First-principles data

Within r²SCAN, V4CoIr3 (I4/mmm) is found to have a resistivity times mean free path along worst axis of 18.2 ×10⁻¹⁶ Ω m².